| compound | space group | case | functional | size of the change of volume for each F atom added [Å³] |
|---|---|---|---|---|
| Y5Ni2Bi | I4/mcm | element: F | r²SCAN | 5.9 |